At the r2SCAN level, Ba1 F6 Sb1 (#12) shows an effective mass of electrons of 23.00 m_0.

At the r2SCAN+U level, F6 Ti1 Zr1 (#166) shows an effective mass of electrons of 2.20 m_0.